Calculated properties

[r2SCAN+rVV10] freestanding (111)-oriented ZrO₂ thin film 6 cation layers thick, cut from the ferroelectric orthorhombic Pca2_1 phase, polar axis c, with 1 × (OH⁻ added on the positive face and H⁺ added on the negative face), doped with 1 Al for Zr and 1 interstitial H per 46 Å² cell, dopants in the middle layers (remark: not checked against measurements): mean change on doping in the bond vectors of cation layer 1, counted from the polarization's positive face = 0.02 Å, mean change on doping in the bond vectors of cation layer 2, counted from the polarization's positive face = 0.04 Å, mean change on doping in the bond vectors of cation layer 3, counted from the polarization's positive face = 0.12 Å, mean change on doping in the bond vectors of cation layer 4, counted from the polarization's positive face = 0.25 Å, mean change on doping in the bond vectors of cation layer 5, counted from the polarization's positive face = 0.07 Å, mean change on doping in the bond vectors of cation layer 6, counted from the polarization's positive face = 0.01 Å
[r2SCAN+rVV10] unsupported 6-cation-layer HfO₂ (001) slab cleaved from the monoclinic P21/c phase, 2×1 cell, bare, doped with 1 Si for Hf per 53 Å² cell, dopants in the second cation layer (remark: not checked against measurements): mean change on doping in the bond vectors of cation layer 1, counted from the face near the dopants = 0.23 Å, mean change on doping in the bond vectors of cation layer 2, counted from the face near the dopants = 0.36 Å, mean change on doping in the bond vectors of cation layer 3, counted from the face near the dopants = 0.18 Å, mean change on doping in the bond vectors of cation layer 4, counted from the face near the dopants = 0.07 Å, mean change on doping in the bond vectors of cation layer 5, counted from the face near the dopants = 0.04 Å, mean change on doping in the bond vectors of cation layer 6, counted from the face near the dopants = 0.03 Å
[r2SCAN+rVV10] unsupported 6-cation-layer Hf₀.₅Zr₀.₅O₂ (001) slab cleaved from the monoclinic P21/c phase, Hf and Zr in alternate planes, 2×1 cell, bare, doped with 2 In for Hf and 1 O vacancy per 53 Å² cell, dopants in the second cation layer at the face with the lower vacuum level before doping (remark: not checked against measurements; includes a lasting rearrangement of the host): average change in bond vectors upon doping, cation layer 1 counted from the side whose vacuum level is higher before doping = 0.05 Å, average change in bond vectors upon doping, cation layer 2 counted from the side whose vacuum level is higher before doping = 0.05 Å, average change in bond vectors upon doping, cation layer 3 counted from the side whose vacuum level is higher before doping = 0.10 Å, average change in bond vectors upon doping, cation layer 4 counted from the side whose vacuum level is higher before doping = 0.19 Å, average change in bond vectors upon doping, cation layer 5 counted from the side whose vacuum level is higher before doping = 0.49 Å, average change in bond vectors upon doping, cation layer 6 counted from the side whose vacuum level is higher before doping = 0.62 Å
[r2SCAN+rVV10] freestanding (001)-oriented HfO₂ thin film 6 cation layers thick, cut from the ferroelectric orthorhombic Pca2_1 phase, polar axis c, 1×2 cell, with 2 × (OH⁻ added on the positive face and H⁺ added on the negative face), doped with 1 Al for Hf and 1 F for O per 52 Å² cell, dopants in the outermost cation layer at the polarization's positive face (remark: not checked against measurements): mean change on doping in the bond vectors of cation layer 1, counted from the polarization's positive face = 0.15 Å, mean change on doping in the bond vectors of cation layer 2, counted from the polarization's positive face = 0.06 Å, mean change on doping in the bond vectors of cation layer 3, counted from the polarization's positive face = 0.02 Å, mean change on doping in the bond vectors of cation layer 4, counted from the polarization's positive face = 0.01 Å, mean change on doping in the bond vectors of cation layer 5, counted from the polarization's positive face = 0.00 Å, mean change on doping in the bond vectors of cation layer 6, counted from the polarization's positive face = 0.00 Å
[r2SCAN+rVV10] unsupported 6-cation-layer Hf₀.₅Zr₀.₅O₂ (001) slab cleaved from the antipolar Pbca phase, indexed on a 10.0 × 5.2 × 5.1 Å cell, Hf and Zr in alternate planes, bare, doped with 1 Sr for Hf and 1 O vacancy per 53 Å² cell, dopants in the outermost cation layer (remark: not checked against measurements): mean change on doping in the bond vectors of cation layer 1, counted from the face near the dopants = 0.74 Å, mean change on doping in the bond vectors of cation layer 2, counted from the face near the dopants = 0.30 Å, mean change on doping in the bond vectors of cation layer 3, counted from the face near the dopants = 0.08 Å, mean change on doping in the bond vectors of cation layer 4, counted from the face near the dopants = 0.04 Å, mean change on doping in the bond vectors of cation layer 5, counted from the face near the dopants = 0.02 Å, mean change on doping in the bond vectors of cation layer 6, counted from the face near the dopants = 0.02 Å
[r2SCAN+rVV10] freestanding (001)-oriented ZrO₂ thin film 6 cation layers thick, cut from the ferroelectric orthorhombic Pca2_1 phase, polar axis c, 1×2 cell, with 2 × (OH⁻ added on the positive face and H⁺ added on the negative face), doped with 1 Y for Zr and 1 interstitial H per 53 Å² cell, dopants in the outermost cation layer at the polarization's negative face (remark: not checked against measurements): mean change on doping in the bond vectors of cation layer 1, counted from the polarization's positive face = 0.00 Å, mean change on doping in the bond vectors of cation layer 2, counted from the polarization's positive face = 0.01 Å, mean change on doping in the bond vectors of cation layer 3, counted from the polarization's positive face = 0.02 Å, mean change on doping in the bond vectors of cation layer 4, counted from the polarization's positive face = 0.05 Å, mean change on doping in the bond vectors of cation layer 5, counted from the polarization's positive face = 0.17 Å, mean change on doping in the bond vectors of cation layer 6, counted from the polarization's positive face = 0.25 Å
[r2SCAN+rVV10] unsupported 6-cation-layer Hf₀.₅Zr₀.₅O₂ (1̄11) slab cleaved from the monoclinic P21/c phase, Hf and Zr in alternate planes, bare, doped with 2 Ga for Hf and 1 O vacancy per 44 Å² cell, dopants in the middle layers (remark: not checked against measurements): average bond-vector distortion on doping, cation layer 1 from the surface, two-face average = 0.07 Å, average bond-vector distortion on doping, cation layer 2 from the surface, two-face average = 0.12 Å, average bond-vector distortion on doping, cation layer 3 from the surface, two-face average = 0.30 Å
[r2SCAN+rVV10] free-standing (101) slab of tetragonal (P42/nmc) HfO₂ with 6 cation layers, indexed on a 3.6 × 3.6 × 5.2 Å cell, bare, doped with 1 Ce for Hf per 45 Å² cell, dopants in the outermost cation layer (remark: not checked against measurements; the doped film is only metastable): mean change on doping in the bond vectors of cation layer 1, counted from the face near the dopants = 0.18 Å, mean change on doping in the bond vectors of cation layer 2, counted from the face near the dopants = 0.03 Å, mean change on doping in the bond vectors of cation layer 3, counted from the face near the dopants = 0.01 Å, mean change on doping in the bond vectors of cation layer 4, counted from the face near the dopants = 0.00 Å, mean change on doping in the bond vectors of cation layer 5, counted from the face near the dopants = 0.00 Å, mean change on doping in the bond vectors of cation layer 6, counted from the face near the dopants = 0.00 Å
[r2SCAN+rVV10] freestanding (001)-oriented ZrO₂ thin film 6 cation layers thick, cut from the ferroelectric orthorhombic Pca2_1 phase, polar axis c, 1×2 cell, with 2 × (OH⁻ added on the positive face and H⁺ added on the negative face), doped with 2 Dy for Zr and 1 O vacancy per 53 Å² cell, dopants in the outermost cation layer at the polarization's negative face (remark: not checked against measurements): mean change on doping in the bond vectors of cation layer 1, counted from the polarization's positive face = 0.01 Å, mean change on doping in the bond vectors of cation layer 2, counted from the polarization's positive face = 0.01 Å, mean change on doping in the bond vectors of cation layer 3, counted from the polarization's positive face = 0.02 Å, mean change on doping in the bond vectors of cation layer 4, counted from the polarization's positive face = 0.06 Å, mean change on doping in the bond vectors of cation layer 5, counted from the polarization's positive face = 0.23 Å, mean change on doping in the bond vectors of cation layer 6, counted from the polarization's positive face = 0.73 Å
[r2SCAN+rVV10] a free-standing (110) film of 6 cation layers cut from rutile (P42/mnm) TiO2, 2×1 cell, bare, doped with 2 Ga for Ti and 1 O vacancy per 38 Å² cell, dopants in the outermost cation layer (remark: not checked against measurements): mean change on doping in the bond vectors of cation layer 1, counted from the face near the dopants = 0.53 Å, mean change on doping in the bond vectors of cation layer 2, counted from the face near the dopants = 0.06 Å, mean change on doping in the bond vectors of cation layer 3, counted from the face near the dopants = 0.03 Å, mean change on doping in the bond vectors of cation layer 4, counted from the face near the dopants = 0.01 Å, mean change on doping in the bond vectors of cation layer 5, counted from the face near the dopants = 0.01 Å, mean change on doping in the bond vectors of cation layer 6, counted from the face near the dopants = 0.00 Å
[r2SCAN+rVV10] freestanding (001)-oriented Hf₀.₅Zr₀.₅O₂ thin film 6 cation layers thick, cut from the ferroelectric orthorhombic Pca2_1 phase, polar axis c, Hf and Zr in alternate planes, 1×2 cell, with 2 × (OH⁻ added on the positive face and H⁺ added on the negative face), doped with 1 Ta for Hf and 1 N for O per 53 Å² cell, dopants in the outermost cation layer at the polarization's positive face (remark: not checked against measurements; includes a lasting rearrangement of the host): mean change on doping in the bond vectors of cation layer 1, counted from the polarization's positive face = 0.18 Å, mean change on doping in the bond vectors of cation layer 2, counted from the polarization's positive face = 0.08 Å, mean change on doping in the bond vectors of cation layer 3, counted from the polarization's positive face = 0.04 Å, mean change on doping in the bond vectors of cation layer 4, counted from the polarization's positive face = 0.02 Å, mean change on doping in the bond vectors of cation layer 5, counted from the polarization's positive face = 0.01 Å, mean change on doping in the bond vectors of cation layer 6, counted from the polarization's positive face = 0.00 Å
[r2SCAN+rVV10] freestanding (111)-oriented HfO₂ thin film 6 cation layers thick, cut from the ferroelectric orthorhombic Pca2_1 phase, polar axis c, with 1 × (OH⁻ added on the positive face and H⁺ added on the negative face), doped with 2 Y for Hf and 1 O vacancy per 45 Å² cell, dopants in the outermost cation layer at the polarization's positive face (remark: not checked against measurements; includes a lasting rearrangement of the host): mean change on doping in the bond vectors of cation layer 1, counted from the polarization's positive face = 0.51 Å, mean change on doping in the bond vectors of cation layer 2, counted from the polarization's positive face = 0.10 Å, mean change on doping in the bond vectors of cation layer 3, counted from the polarization's positive face = 0.02 Å, mean change on doping in the bond vectors of cation layer 4, counted from the polarization's positive face = 0.01 Å, mean change on doping in the bond vectors of cation layer 5, counted from the polarization's positive face = 0.00 Å, mean change on doping in the bond vectors of cation layer 6, counted from the polarization's positive face = 0.00 Å
[r2SCAN+rVV10] freestanding 6-cation-layer (100) slab cleaved from bulk C2/m β-Ga₂O₃, indexed on a 12.2 × 3.0 × 5.8 Å cell, 2×1 cell, bare, doped with 2 N for O and 1 O vacancy per 35 Å² cell, dopants in the outermost cation layer (remark: not checked against measurements): mean change on doping in the bond vectors of cation layer 1, counted from the face near the dopants = 0.65 Å, mean change on doping in the bond vectors of cation layer 2, counted from the face near the dopants = 0.06 Å, mean change on doping in the bond vectors of cation layer 3, counted from the face near the dopants = 0.01 Å, mean change on doping in the bond vectors of cation layer 4, counted from the face near the dopants = 0.00 Å, mean change on doping in the bond vectors of cation layer 5, counted from the face near the dopants = 0.00 Å, mean change on doping in the bond vectors of cation layer 6, counted from the face near the dopants = 0.00 Å
[r2SCAN+rVV10] unsupported 6-cation-layer ZrO₂ (001) slab cleaved from the monoclinic P21/c phase, 2×1 cell, bare, doped with 1 Ti for Zr per 54 Å² cell, dopants in the middle layers (remark: not checked against measurements): average bond-vector distortion on doping, cation layer 1 from the surface, two-face average = 0.04 Å, average bond-vector distortion on doping, cation layer 2 from the surface, two-face average = 0.07 Å, average bond-vector distortion on doping, cation layer 3 from the surface, two-face average = 0.10 Å
[r2SCAN+rVV10] freestanding (0001)-oriented film of wurtzite AlN (P63mc, 7 cation layers thick), 2×2 cell, with 3 × (OH⁻ added on the positive face and H⁺ added on the negative face), doped with 1 Lu for Al per 33 Å² cell, dopants in the outermost cation layer at the polarization's negative face (remark: not checked against measurements): mean change on doping in the bond vectors of cation layer 1, counted from the polarization's positive face = 0.00 Å, mean change on doping in the bond vectors of cation layer 2, counted from the polarization's positive face = 0.00 Å, mean change on doping in the bond vectors of cation layer 3, counted from the polarization's positive face = 0.00 Å, mean change on doping in the bond vectors of cation layer 4, counted from the polarization's positive face = 0.01 Å, mean change on doping in the bond vectors of cation layer 5, counted from the polarization's positive face = 0.02 Å, mean change on doping in the bond vectors of cation layer 6, counted from the polarization's positive face = 0.05 Å